Simulation summary

When C₁₂H₁₄B₂F₈N₂ in P2₁/c, monoclinic is calculated with r²SCAN+rVV10, the formation enthalpy is -0.9 eV/atom.
We ran r²SCAN+rVV10 on C₈H₁₆N₂S₄ in P2₁/c, monoclinic and found that its formation enthalpy is -0.1 eV/atom.
When Cr5Se6 in P-31c is calculated with DFT-r2SCAN, the formation enthalpy is -0.8 eV/atom.
When Ba2Rh3 in Cmce is calculated with DFT-r2SCAN, the formation enthalpy is -0.2 eV/atom.